Simulation summary

When hexagonal CuSn (P6/mmm) is calculated with BEEF-vdW, the theoretical band-gap energy is 0.00 eV.